Calculated properties

r²SCAN run on non-crystalline As25Ge25Se50 (remark: a learned potential made the glass) finished: ε(0) = 11.1
r²SCAN run on amorphous Co55B35Sc10 (remark: a learned potential made the glass) finished: mass density (ρ) = 6.887 g/cm^3, mean coordination number = 11.6, mean bond length = 2.390 angstrom, energy of formation from the elements = -0.163 eV atom⁻¹
r2SCAN with HSE06's shift run on non-crystalline Si0.87Y0.13O0.7N0.82 (remark: a learned potential made the glass) finished: calculated Tauc band gap = 4.65 eV, refractive index (633 nm) = 1.855
r2SCAN+rVV10 run on amorphous Si67Mg20Al13 oxide (remark: a learned potential made the glass) finished: mass density (ρ) = 2.416 g/cm^3, Young's modulus (Y) = 77.5 GPa, cation coordination number (mean) = 4.09, mean bond length = 1.732 angstrom, energy of formation from the elements = -2.99 eV atom⁻¹
r2SCAN+rVV10 run on non-crystalline Ge32As27Te27Se14 (remark: a learned potential made the glass) finished: mass density (ρ) = 5.034 g/cm^3, Young's modulus (Y) = 26.7 GPa, mean coordination number = 2.92, mean bond length = 2.536 angstrom, energy of formation from the elements = 0.0203 eV atom⁻¹
a learned potential run on non-crystalline S85As9Si6 finished: mass density (ρ) = 2.103 g/cm^3, atomic density = 35.50 atoms/nm³, mean coordination number = 2.209
r²SCAN run on non-crystalline ZrO2-TiO2 (molar ratio 58:42) (remark: a learned potential made the glass) finished: ε(0) = 31.6
r2SCAN+rVV10 run on non-crystalline Si0.5B0.3Ca0.1Mg0.1ON0.43 (remark: a learned potential made the glass) finished: mean bond length = 1.767 angstrom, energy of formation from the elements = -2.28 eV atom⁻¹
r2SCAN with HSE06's shift run on non-crystalline Ga2O3/In2O3-doped SnO2 (8.8 mol% Ga2O3 and 8.8 mol% In2O3) (remark: a learned potential made the glass) finished: refractive index (633 nm) = 2.065
r²SCAN run on a-Fe56B16Ta16Si12 (remark: a learned potential made the glass) finished: mass density (ρ) = 9.212 g/cm^3, mean coordination number = 12.0, mean bond length = 2.557 angstrom, energy of formation from the elements = -0.0637 eV atom⁻¹
r2SCAN with HSE06's shift run on non-crystalline In2O3-Al2O3-SiO2 (molar ratio 61.4:14:24.6) (remark: a learned potential made the glass) finished: calculated Tauc band gap = 2.72 eV, refractive index (633 nm) = 1.962
r2SCAN+rVV10 run on non-crystalline SiO2-B2O3-SrO-TiO2 (molar ratio 54.7:11.7:16.8:16.8) (remark: a learned potential made the glass) finished: mass density (ρ) = 2.817 g/cm^3, Young's modulus (Y) = 57.7 GPa, cation coordination number (mean) = 4.38, mean bond length = 1.869 angstrom, energy of formation from the elements = -2.99 eV atom⁻¹
r2SCAN with HSE06's shift run on non-crystalline HfO2-SiO2-Sc2O3-Al2O3 (molar ratio 68.5:21:7.2:3.3) (remark: a learned potential made the glass) finished: calculated Tauc band gap = 5.66 eV, refractive index (633 nm) = 1.946
r²SCAN run on a-Fe63B20Ga17 (remark: a learned potential made the glass) finished: mass density (ρ) = 7.367 g/cm^3, mean coordination number = 11.9, mean bond length = 2.492 angstrom, energy of formation from the elements = -0.00801 eV atom⁻¹
r2SCAN with HSE06's shift run on non-crystalline Si42Se41Ge17 (remark: a learned potential made the glass) finished: refractive index (1550 nm) = 3.055
r²SCAN run on non-crystalline Al2O3-SrO-ZrO2 (molar ratio 58.7:23.8:17.5) (remark: a learned potential made the glass) finished: ε(0) = 9.93
r2SCAN+rVV10 run on non-crystalline Te59Ge21Sb20 (remark: a learned potential made the glass) finished: mass density (ρ) = 5.654 g/cm^3, Young's modulus (Y) = 21.0 GPa, mean coordination number = 2.73, mean bond length = 2.807 angstrom, energy of formation from the elements = 0.0348 eV atom⁻¹
r²SCAN run on a-Co45B34Fe21 (remark: a learned potential made the glass) finished: mass density (ρ) = 7.630 g/cm^3, mean coordination number = 11.9, mean bond length = 2.343 angstrom, energy of formation from the elements = -0.0450 eV atom⁻¹
r²SCAN run on non-crystalline Si0.7Ba0.2La0.1O1.36N0.26 (remark: a learned potential made the glass) finished: ε(0) = 9.52
r²SCAN run on non-crystalline SiO2-B2O3 (molar ratio 75:25) (remark: a learned potential made the glass) finished: ε(0) = 3.63
r2SCAN with HSE06's shift run on non-crystalline La2O3-BaO-HfO2 (molar ratio 57.5:26.8:15.7) (remark: a learned potential made the glass) finished: calculated Tauc band gap = 4.75 eV, refractive index (633 nm) = 2.042
r2SCAN with HSE06's shift run on non-crystalline Sb47Te40Se13 (remark: a learned potential made the glass; this method failed a lab check: Tauc gap, between like materials) finished: calculated Tauc band gap = 0.571 eV
r2SCAN+rVV10 run on non-crystalline SnO2-In2O3-ZnO-SiO2 (molar ratio 50.9:18.3:17.8:13) (remark: a learned potential made the glass) finished: mass density (ρ) = 6.079 g/cm^3, Young's modulus (Y) = 112 GPa, cation coordination number (mean) = 5.38, mean bond length = 2.051 angstrom, energy of formation from the elements = -1.88 eV atom⁻¹
r2SCAN with HSE06's shift run on amorphous Ge17As14Se69 (remark: a learned potential made the glass) finished: refractive index (1550 nm) = 2.534